Calculated properties

We ran DD-PBE0 on HSE06 geometries on the La_Hf–W_Hf pair in m-hafnium oxide (charge -2, spin 3/2, about C1 symmetry, nucleus: Hf with 7 O at 2.01 to 2.25 Å, 3.87 Å from the atom with the most spin) and found that its net spin on the atom (in its Voronoi cell) is 0.028 electrons.
We ran PBEsol on HSE06 geometries on Sb on Si's site next to Se on Si's site in diamond cubic Si (Fd-3m) (charge 0, spin 1/2, about C3v symmetry, nucleus: Se with 3 Si at 2.42 Å, part of the defect, 2.42 Å from the atom with the most spin) (remark: probably depends on the cell's size) and found that its net spin on the atom (in its Voronoi cell) is 0.029 electrons.
We ran DD-PBE0 on HSE06 geometries on the N_O–Y_Hf pair in ordered Hf0.5Zr0.5O2 (Pc) (polar orthorhombic phase, Hf and Zr in alternate (001) planes, charge +3, spin 1/2, on the O site with 2 Hf and 1 Zr at a mean 2.11 Å, about C1 symmetry, nucleus: Hf with 7 O at 2.07 to 2.34 Å, 3.19 Å from the atom with the most spin) and found that its net spin on the atom (in its Voronoi cell) is 0.008 electrons.
When Tc_Si in 4H-silicon carbide (4H polytype, charge +1, spin 1, on the quasi-cubic site of Si, about C3v symmetry, nucleus: C with 3 Si at 1.90 Å and 1 Tc at 1.99 Å, 1.99 Å from the atom with the most spin) is calculated with r2SCAN on HSE06 geometries, the net spin on the atom (in its Voronoi cell) is 0.042 electrons.